Relaxed structures from a DFT study of interstitial O at the threading mixed (a+c) dislocation in AlN (P63mc)

They can include metastable forms and reference structures, such as a clean host or a free molecule. Learned potentials proposed many of the starting structures, and made any amorphous part.

The defect in the dipole's cell (Al336N336O, charge +2, net moment 2 μB), relaxed in r2SCAN:
673
Lattice="18.421 -18.8895 1.8583 18.7425 18.8895 -2.6399 0 0 9.9566" pbc="T T T"
N 13.536 11.832 -1.675
N 21.326 8.98 -1.513
N 22.913 11.652 -1.521
Al 27.502 7.216 -1.386
N 16.73 11.734 -1.437
N 19.853 11.693 -1.403
N 21.595 14.372 -1.256
N 15.461 14.481 -1.324
Al 25.95 9.839 -1.241
N 18.539 14.416 -1.219
Al 24.444 7.2 -1.066
Al 13.501 9.957 -1.139
Al 26.079 4.57 -1.034
Al 15.11 7.209 -0.996
Al 22.887 9.865 -0.981
Al 24.476 12.511 -0.984
N 20.405 17.102 -0.956
Al 18.263 7.212 -0.879
Al 21.373 7.199 -0.904
Al 16.668 9.913 -0.922
Al 19.799 9.89 -0.876
Al 15.177 12.656 -0.891
N 17.322 17.176 -0.926
Al 27.87 2 -0.788
Al 16.828 4.52 -0.803
Al 19.953 4.52 -0.774
Al 23.034 4.521 -0.846
Al 18.33 12.597 -0.767
Al 21.427 12.565 -0.797
Al 31.341 1.271 -0.731
Al 24.812 1.858 -0.695
Al 34.472 0.981 -0.645
Al 18.661 1.825 -0.591
Al 21.742 1.824 -0.618
Al 17.072 15.344 -0.552
Al 26.572 -0.771 -0.45
Al 20.12 15.286 -0.549
N 31.883 4.676 -0.294
Al 18.923 18.019 -0.253
Al 28.329 -3.388 -0.076
Al 9.432 0.458 -0.085
Al 33.418 3.701 -0.097
N 7.096 4.422 -0.02
N 29.999 -4.309 0.064
Al 6.545 0.784 0.053
Al 3.49 0.871 0.068
Al 13.178 -3.684 0.222
N 8.835 7.11 0.298
Al 5.427 3.545 0.386
N 29.071 4.559 0.4
N 10.38 4.28 0.476
N 27.466 7.222 0.491
N 10.401 9.935 0.46
Al 30.297 -6.176 0.588
Al 8.622 3.457 0.6
N 25.919 9.878 0.642
Al 11.777 -6.389 0.724
N 8.737 -4.689 0.695
Al 30.662 3.642 0.729
Al 7.192 6.219 0.695
N 11.965 7.13 0.655
N 7.192 -7.287 0.833
N 26.085 4.539 0.848
N 24.434 7.203 0.822
N 13.538 9.939 0.779
N 32.729 -1.558 0.948
Al 29.047 6.356 0.905
N 15.128 7.193 0.917
N 22.868 9.883 0.911
N 24.436 12.554 0.9
Al 10.267 -9.039 0.998
Al 10.297 -3.906 1.039
N 13.668 4.417 0.956
N 23.047 4.51 1.047
Al 10.363 6.14 1.041
N 18.273 7.207 1.024
N 21.374 7.199 0.992
N 16.676 9.921 0.986
N 19.794 9.9 1.024
N 15.183 12.687 1.028
N 31.217 1.829 1.06
N 27.936 1.903 1.106
N 16.847 4.498 1.105
N 19.97 4.507 1.126
Al 27.489 8.987 1.061
N 18.315 12.619 1.138
N 21.399 12.593 1.1
N 5.852 -4.582 1.211
N 30.774 -3.604 1.234
N 24.838 1.836 1.204
Al 11.939 8.984 1.2
Al 8.762 -6.439 1.26
Al 32.607 -3.369 1.31
N 29.543 -0.619 1.292
N 34.451 1.073 1.262
N 12.477 1.615 1.305
N 15.587 1.769 1.301
N 18.681 1.806 1.31
N 21.765 1.808 1.282
Al 26.002 6.33 1.324
N 26.557 -0.785 1.441
Al 27.657 3.704 1.403
Al 13.554 6.265 1.417
Al 24.426 8.978 1.391
Al 13.552 11.748 1.399
N 20.08 15.322 1.351
N 17.034 15.365 1.354
N 7.791 -1.993 1.519
N 20.484 -0.9 1.51
N 23.544 -0.889 1.482
Al 12.147 3.452 1.524
Al 15.088 9.016 1.476
N 4.733 -1.839 1.622
N 11.301 -1.329 1.621
N 14.329 -0.991 1.611
N 17.409 -0.912 1.551
Al 34.276 -0.749 1.649
Al 24.615 3.64 1.636
Al 16.717 6.316 1.6
Al 19.844 6.312 1.638
Al 22.937 6.306 1.55
Al 18.236 9.008 1.598
Al 21.346 8.985 1.569
Al 22.933 11.643 1.568
Al 16.724 11.715 1.626
N 18.89 18.058 1.644
N 22.32 -14.386 1.707
N 19.203 -14.341 1.723
N 19.21 -3.608 1.734
N 22.28 -3.613 1.703
N 25.338 -3.585 1.745
O 28.068 -3.264 1.683
Al 15.314 3.59 1.709
Al 21.544 3.616 1.745
Al 19.854 11.678 1.675
Al 7.417 -3.779 1.789
N 16.158 -3.629 1.849
Al 31.087 -1.381 1.845
N 9.403 0.488 1.773
Al 29.579 1.208 1.825
Al 18.444 3.619 1.769
N 33.37 3.804 1.792
Al 21.588 14.35 1.83
Al 15.456 14.451 1.831
N 16.15 -14.276 1.877
N 20.926 -11.688 1.863
N 24.076 -11.732 1.922
N 19.422 -8.994 1.947
N 22.539 -9.023 1.919
N 17.831 -6.307 1.948
N 20.92 -6.317 1.856
N 24.038 -6.322 1.887
N 6.557 0.819 1.941
Al 23.34 0.927 1.916
Al 26.424 1.024 1.854
Al 18.531 14.384 1.87
Al 18.832 -17.978 1.954
N 17.83 -11.649 1.966
N 25.689 -9.02 2.04
Al 4.419 -3.649 2.007
Al 14.114 0.84 1.989
N 3.51 0.898 1.967
Al 17.18 0.904 1.976
Al 20.258 0.913 1.958
Al 32.951 2.017 1.986
N 16.339 -8.98 2.125
N 27.201 -6.224 2.055
N 13.151 -3.756 2.087
Al 25.108 -1.753 2.147
Al 28.118 -1.549 2.107
Al 17.334 17.131 2.142
Al 20.389 17.075 2.123
Al 20.728 -15.295 2.212
N 14.767 -11.608 2.245
N 14.774 -6.342 2.18
Al 18.985 -1.798 2.19
Al 22.05 -1.796 2.156
Al 11.164 0.532 2.155
Al 17.661 -15.261 2.289
Al 15.927 -1.82 2.267
Al 9.465 -1.472 2.319
Al 6.338 -1.013 2.283
Al 3.25 -0.921 2.349
N 5.452 3.576 2.293
Al 19.37 -12.583 2.444
Al 22.469 -12.613 2.417
Al 17.721 -4.506 2.438
Al 20.77 -4.509 2.355
Al 23.843 -4.503 2.369
Al 12.893 -1.968 2.374
Al 20.974 -9.905 2.5
Al 24.096 -9.925 2.542
N 13.265 -8.975 2.455
Al 19.391 -7.204 2.509
Al 22.484 -7.218 2.473
N 30.438 -6.192 2.5
Al 26.928 -4.402 2.478
N 8.634 3.446 2.486
N 30.371 3.96 2.507
Al 16.316 -12.539 2.636
Al 17.896 -9.883 2.61
Al 25.627 -7.19 2.568
N 11.721 -6.334 2.601
Al 14.717 -4.554 2.639
Al 8.176 1.609 2.635
N 7.222 6.234 2.603
N 11.729 -11.606 2.683
Al 27.241 -9.936 2.744
Al 16.341 -7.206 2.685
Al 5.104 1.749 2.656
Al 2.021 1.806 2.663
N 10.181 -3.637 2.797
Al 32.013 4.719 2.81
N 28.95 6.386 2.789
Al 14.842 -9.856 2.878
N 10.212 -8.998 2.877
Al 28.8 -7.106 2.877
N 27.431 8.989 2.944
Al 13.3 -12.495 3.035
Al 13.301 -7.213 3.017
Al 30.843 -4.385 3.035
Al 7.093 4.387 3.042
N 10.418 6.134 2.963
N 8.716 -6.34 3.14
Al 11.732 -4.55 3.125
N 11.975 8.974 3.118
N 32.484 -3.348 3.182
N 25.94 6.306 3.213
Al 11.794 -9.864 3.281
N 27.53 3.661 3.271
N 13.581 6.249 3.329
N 24.392 8.974 3.279
N 13.558 11.798 3.317
N 12.137 3.449 3.421
N 22.898 6.283 3.445
Al 8.803 7.098 3.358
N 15.099 9.025 3.388
Al 10.281 -7.257 3.479
N 34.278 -0.742 3.54
N 24.552 3.59 3.529
Al 29.017 4.688 3.527
N 16.711 6.305 3.506
N 19.821 6.297 3.538
N 18.233 9.011 3.5
N 21.329 8.983 3.465
Al 10.376 9.918 3.519
N 16.732 11.739 3.535
N 22.922 11.659 3.458
N 31.269 -0.685 3.588
N 15.292 3.567 3.616
N 21.5 3.584 3.644
Al 10.419 4.309 3.559
Al 27.48 7.252 3.596
N 19.855 11.695 3.575
N 7.349 -3.696 3.675
N 29.56 1.279 3.727
N 18.411 3.593 3.672
Al 11.948 7.138 3.715
Al 25.953 9.873 3.73
N 21.594 14.374 3.724
N 15.385 14.488 3.726
Al 8.936 -4.609 3.826
N 23.311 0.883 3.817
N 26.426 0.945 3.756
N 18.518 14.414 3.771
N 18.84 -17.94 3.856
Al 7.246 -7.261 3.923
N 4.37 -3.604 3.899
N 14.087 0.806 3.885
N 17.145 0.87 3.875
N 20.222 0.879 3.859
N 32.978 2.002 3.873
Al 26.061 4.57 3.946
Al 24.442 7.21 3.91
Al 13.504 9.945 3.851
N 25.129 -1.799 4.05
N 28.23 -1.728 3.984
N 11.149 0.559 4.034
Al 13.651 4.461 4.018
Al 15.113 7.207 3.985
Al 22.89 9.871 3.998
Al 24.485 12.526 3.995
N 20.403 17.098 4.024
N 17.326 17.155 4.044
N 20.745 -15.269 4.114
N 18.948 -1.831 4.089
N 22.032 -1.83 4.058
Al 32.731 -1.641 4.064
Al 23.033 4.52 4.134
Al 18.265 7.213 4.1
Al 21.374 7.201 4.075
Al 16.669 9.915 4.056
Al 19.801 9.891 4.104
Al 15.172 12.638 4.101
N 17.66 -15.221 4.184
N 15.881 -1.858 4.166
N 9.4 -1.356 4.213
N 6.286 -0.964 4.185
N 3.204 -0.877 4.248
Al 27.907 2.009 4.17
Al 16.83 4.52 4.176
Al 19.954 4.52 4.205
Al 18.327 12.595 4.217
Al 21.428 12.566 4.181
N 19.369 -12.562 4.34
N 22.483 -12.592 4.319
Al 5.864 -4.611 4.303
N 17.681 -4.533 4.33
N 20.756 -4.53 4.255
N 23.882 -4.521 4.275
N 12.868 -2.017 4.254
Al 34.491 0.991 4.326
Al 31.402 1.134 4.279
Al 24.833 1.848 4.288
N 20.97 -9.896 4.399
N 24.11 -9.92 4.449
N 19.367 -7.21 4.405
N 22.48 -7.22 4.376
N 27.096 -4.431 4.387
Al 29.561 -0.565 4.418
Al 12.499 1.691 4.371
Al 15.579 1.8 4.373
Al 18.665 1.825 4.387
Al 21.752 1.823 4.36
Al 17.019 15.337 4.434
Al 20.107 15.284 4.431
N 16.299 -12.51 4.524
N 17.874 -9.874 4.502
N 25.644 -7.201 4.48
N 14.655 -4.589 4.524
Al 26.627 -0.817 4.541
N 8.131 1.671 4.528
Al 17.35 -17.024 4.574
N 16.296 -7.214 4.572
Al 7.732 -2.038 4.608
Al 11.262 -1.218 4.642
Al 17.4 -0.887 4.63
Al 20.475 -0.883 4.589
Al 23.551 -0.874 4.566
N 1.984 1.846 4.563
N 5.068 1.794 4.556
N 27.271 -9.947 4.66
Al 4.703 -1.869 4.699
Al 14.32 -0.943 4.69
N 31.874 4.653 4.669
Al 18.919 18.012 4.725
Al 19.241 -14.37 4.805
Al 22.34 -14.412 4.781
N 14.803 -9.843 4.763
N 28.826 -7.126 4.786
Al 19.209 -3.591 4.814
Al 22.289 -3.596 4.781
Al 25.412 -3.559 4.822
N 13.258 -12.435 4.915
Al 20.942 -11.699 4.942
N 13.231 -7.225 4.899
Al 20.916 -6.305 4.934
N 30.417 -4.297 4.884
Al 16.166 -3.604 4.933
Al 9.435 0.478 4.86
Al 33.408 3.673 4.868
Al 16.213 -14.306 4.976
Al 24.069 -11.742 4.99
Al 19.436 -8.991 5.028
Al 22.533 -9.017 4.994
Al 17.842 -6.293 5.032
Al 24.026 -6.308 4.96
N 11.615 -4.595 4.99
Al 28.667 -3.508 5.023
Al 6.546 0.784 5.029
Al 3.494 0.871 5.046
N 7.093 4.426 4.957
Al 17.871 -11.659 5.052
Al 25.666 -9.023 5.108
Al 27.172 -6.249 5.127
N 11.737 -9.863 5.161
Al 16.375 -8.972 5.214
Al 13.197 -3.682 5.2
Al 14.842 -11.602 5.34
Al 14.8 -6.324 5.274
N 8.835 7.107 5.275
N 10.209 -7.263 5.354
Al 5.427 3.546 5.362
N 28.993 4.637 5.361
N 10.404 9.926 5.433
Al 13.312 -8.977 5.547
Al 30.362 -6.119 5.527
N 10.38 4.275 5.455
N 27.448 7.238 5.476
Al 8.615 3.458 5.571
N 11.965 7.129 5.634
N 25.906 9.873 5.617
Al 11.764 -6.346 5.692
N 8.845 -4.551 5.736
Al 30.571 3.86 5.737
Al 7.19 6.22 5.672
Al 11.783 -11.602 5.783
N 7.211 -7.243 5.802
N 26.063 4.546 5.828
N 24.423 7.204 5.798
N 13.521 9.96 5.767
N 13.666 4.41 5.936
Al 29.027 6.4 5.909
N 15.124 7.197 5.897
N 22.862 9.885 5.89
N 24.429 12.558 5.884
Al 10.259 -9.009 5.975
Al 10.412 -3.554 6.002
N 32.667 -1.593 5.951
N 23.044 4.506 6.026
Al 10.362 6.138 6.018
N 18.271 7.207 6.003
N 21.37 7.199 5.97
Al 27.476 8.994 6.045
N 16.673 9.923 5.962
N 19.789 9.903 6.003
N 15.172 12.663 6.004
N 27.936 1.941 6.058
N 16.845 4.496 6.084
N 19.969 4.506 6.105
N 18.302 12.619 6.119
N 21.39 12.595 6.077
Al 8.784 -6.37 6.221
N 5.865 -4.57 6.183
Al 32.307 -3.417 6.15
N 34.493 1.035 6.232
N 31.409 1.325 6.179
N 24.855 1.822 6.183
Al 11.935 8.984 6.183
N 29.547 -0.6 6.282
N 12.484 1.597 6.286
N 15.585 1.76 6.278
N 18.683 1.804 6.289
N 21.773 1.804 6.26
Al 25.987 6.335 6.305
N 20.046 15.322 6.328
N 16.945 15.365 6.324
N 26.64 -0.846 6.431
Al 27.632 3.731 6.388
Al 13.553 6.264 6.396
Al 24.416 8.975 6.37
Al 13.521 11.799 6.367
N 17.324 -16.991 6.471
N 7.77 -1.94 6.494
N 11.165 -1.565 6.526
N 17.401 -0.915 6.53
N 20.491 -0.902 6.488
N 23.573 -0.897 6.463
Al 12.142 3.449 6.501
Al 22.931 6.303 6.529
Al 15.08 9.028 6.451
Al 21.341 8.985 6.548
Al 22.922 11.645 6.547
N 4.728 -1.836 6.601
N 14.286 -1.005 6.599
Al 34.29 -0.793 6.618
Al 24.61 3.631 6.615
Al 16.714 6.317 6.578
Al 19.841 6.311 6.616
Al 18.231 9.009 6.575
Al 16.713 11.717 6.611
N 18.866 18.051 6.622
N 22.32 -14.386 6.685
N 19.202 -14.341 6.701
N 19.216 -3.609 6.712
N 22.307 -3.614 6.681
N 25.43 -3.594 6.719
Al 31.309 -0.553 6.744
N 9.424 0.527 6.736
Al 15.313 3.585 6.688
Al 18.443 3.617 6.747
Al 21.543 3.613 6.723
N 33.386 3.763 6.739
Al 19.845 11.682 6.655
Al 15.309 14.447 6.72
N 20.926 -11.688 6.841
N 20.923 -6.316 6.834
Al 7.41 -3.724 6.76
N 16.15 -3.633 6.827
Al 26.451 0.992 6.815
Al 29.542 1.311 6.838
Al 18.477 14.392 6.836
Al 21.562 14.352 6.807
Al 18.84 -17.974 6.931
N 16.142 -14.284 6.859
N 17.83 -11.651 6.944
N 24.074 -11.733 6.899
N 19.422 -8.994 6.925
N 22.539 -9.021 6.897
N 17.832 -6.307 6.926
N 24.045 -6.324 6.864
N 28.625 -3.5 6.945
N 6.563 0.826 6.924
N 3.515 0.897 6.946
Al 20.262 0.911 6.936
Al 23.35 0.92 6.893
N 25.685 -9.028 7.018
N 27.192 -6.273 7.033
Al 4.419 -3.647 6.987
Al 14.117 0.833 6.979
Al 17.181 0.903 6.956
Al 33.027 1.983 6.998
N 16.342 -8.985 7.104
N 13.132 -3.788 7.08
Al 22.064 -1.797 7.132
Al 25.15 -1.765 7.124
Al 28.24 -1.652 7.11
Al 11.17 0.558 7.133
Al 17.296 17.127 7.123
Al 20.373 17.074 7.1
Al 20.729 -15.295 7.19
N 14.771 -11.62 7.224
N 14.776 -6.351 7.158
Al 15.915 -1.826 7.246
Al 18.987 -1.799 7.167
Al 17.662 -15.26 7.272
Al 20.782 -4.507 7.331
Al 23.884 -4.502 7.335
Al 9.356 -1.305 7.28
Al 6.31 -0.998 7.276
Al 3.243 -0.922 7.329
N 5.453 3.579 7.27
Al 19.371 -12.583 7.423
Al 22.468 -12.614 7.395
N 13.274 -8.996 7.43
Al 17.722 -4.507 7.415
Al 27.035 -4.435 7.443
Al 12.857 -2.004 7.36
Al 20.975 -9.904 7.478
Al 24.094 -9.928 7.52
Al 19.393 -7.202 7.488
Al 22.486 -7.214 7.452
N 30.394 -6.102 7.474
N 8.632 3.454 7.462
N 30.454 3.664 7.505
Al 16.319 -12.548 7.617
Al 17.898 -9.886 7.59
Al 25.621 -7.201 7.553
N 11.725 -6.408 7.571
Al 14.718 -4.566 7.626
Al 8.175 1.631 7.621
Al 2.026 1.804 7.642
Al 5.104 1.755 7.635
N 7.22 6.234 7.581
N 11.73 -11.613 7.661
Al 27.239 -9.94 7.719
Al 16.345 -7.21 7.664
Al 28.78 -7.117 7.825
N 10.108 -3.842 7.776
Al 31.985 4.596 7.806
N 28.978 6.331 7.786
Al 14.848 -9.869 7.859
N 10.209 -9.016 7.856
N 10.417 6.135 7.94
N 27.436 8.964 7.927
Al 13.303 -12.496 8.022
Al 13.314 -7.243 7.992
Al 7.091 4.391 8.021
N 8.693 -6.389 8.098
Al 11.74 -4.667 8.084
Al 30.386 -4.284 8.086
N 32.145 -3.472 8.053
N 11.969 8.977 8.1
N 25.942 6.302 8.19
Al 11.797 -9.87 8.257
N 27.558 3.668 8.264
N 13.579 6.248 8.307
Al 8.801 7.096 8.336
N 24.385 8.96 8.259
N 12.13 3.441 8.396
N 22.897 6.281 8.424
N 15.095 9.031 8.362
Al 10.267 -7.282 8.458
N 34.232 -0.771 8.502
N 24.556 3.596 8.506
Al 10.419 4.313 8.539
Al 29.15 4.583 8.466
N 16.708 6.306 8.483
N 19.819 6.296 8.516
N 18.231 9.01 8.479
Al 10.362 9.911 8.498
N 7.293 -3.674 8.617
N 31.286 -0.558 8.618
N 15.29 3.565 8.594
N 21.499 3.584 8.622
N 26.386 0.961 8.716
N 29.466 1.24 8.705
N 18.409 3.593 8.65
Al 11.947 7.139 8.694
N 18.853 -17.948 8.833
Al 8.788 -4.694 8.815
N 20.215 0.878 8.836
N 23.297 0.885 8.793
Al 7.223 -7.281 8.907
N 4.344 -3.601 8.879
N 14.086 0.802 8.869
N 17.142 0.869 8.854
N 33.011 2.028 8.871
N 22.017 -1.831 9.032
N 25.1 -1.799 9.025
N 28.166 -1.67 9.003
Al 32.642 -1.654 9.017
N 11.155 0.528 8.989
Al 13.648 4.458 8.995
N 20.747 -15.271 9.093
N 15.876 -1.863 9.139
N 18.941 -1.833 9.065
N 17.667 -15.231 9.165
N 20.738 -4.533 9.229
N 23.834 -4.529 9.238
N 12.85 -2.028 9.23
N 9.415 -1.395 9.172
N 6.289 -0.964 9.175
N 3.195 -0.877 9.227
N 19.368 -12.565 9.319
N 22.481 -12.593 9.298
Al 5.837 -4.605 9.286
N 17.671 -4.537 9.307
N 26.941 -4.476 9.337
N 20.967 -9.899 9.377
N 24.104 -9.925 9.427
N 19.362 -7.214 9.383
N 22.471 -7.225 9.354
Al 29.552 -0.533 9.368
Al 12.493 1.681 9.359
Al 15.577 1.8 9.355
N 16.3 -12.524 9.501
N 17.872 -9.879 9.481
N 25.624 -7.215 9.466
N 14.644 -4.594 9.506
Al 23.529 -0.871 9.54
N 8.14 1.658 9.504
N 1.98 1.844 9.542
N 5.067 1.794 9.534
Al 17.366 -17.039 9.554
N 27.264 -9.953 9.636
N 16.293 -7.222 9.551
Al 7.729 -2.061 9.595
Al 17.395 -0.889 9.607
Al 20.465 -0.883 9.566
N 14.801 -9.87 9.744
N 28.796 -7.147 9.746
Al 4.694 -1.869 9.681
Al 11.274 -1.22 9.701
Al 14.318 -0.949 9.667
Al 19.242 -14.373 9.784
Al 22.339 -14.412 9.76
Al 19.198 -3.593 9.792
Al 22.263 -3.598 9.756
Al 25.33 -3.566 9.793
Al 16.209 -14.321 9.946
N 13.258 -12.517 9.896
Al 20.94 -11.7 9.92
N 13.24 -7.247 9.876
Al 20.909 -6.307 9.912
Al 24.012 -6.31 9.936
N 11.62 -4.64 9.945
Al 16.158 -3.607 9.914
Al 17.867 -11.665 10.031
Al 24.066 -11.743 9.969
Al 19.432 -8.994 10.007
Al 22.529 -9.02 9.972
Al 17.837 -6.297 10.01
N 11.747 -9.894 10.138
Al 25.659 -9.029 10.086
Al 27.145 -6.251 10.098
Al 16.369 -8.984 10.193
Al 14.829 -11.638 10.319
N 10.214 -7.293 10.336
Al 14.799 -6.329 10.254
Al 13.316 -8.997 10.529
Al 11.801 -11.639 10.765
N 17.317 -17.002 11.452
